DFT results

DFT-PBEsol predicts that rhombohedral MgZnSn2O6 [R3] has a Debye characteristic temperature from elastic data of 475.4 K.

DFT-PBE predicts that trigonal CdHgZn2S4 [P3m1] has a Debye characteristic temperature from elastic data of 243.9 K.

DFT-PBE gives cubic Ag [Fm-3m] a Debye characteristic temperature from elastic data of 212.4 K. When Ag (Fm-3m) is measured, the Debye temperature is 226 K (from elastic constants, T to 0 K).

RPBE predicts that NaCl-type GaAs has a Debye characteristic temperature from elastic data of 224.9 K. As measured, GaAs (zinc blende, F-43m) has a Debye temperature of 360 K (calorimetric).

r2SCAN+D3(BJ) gives CdSnAs2 [P-4m2] a Debye characteristic temperature from elastic data of 230.2 K. In the lab, CdSnAs2 (I-42d) shows a Debye temperature of 223 K (from elastic constants).

DFT-PBEsol gives rhombohedral LiScO2 [R-3m] a Debye characteristic temperature from elastic data of 687.9 K.

DFT-PBE gives orthorhombic Ga3AlP2Sb2 [Amm2] a Debye characteristic temperature from elastic data of 322.4 K.

PET-MAD-S 1.6 (machine-learned potential) predicts that monoclinic Ga8P3As3Sb2 [Pm] has a Debye characteristic temperature from elastic data of 331.9 K.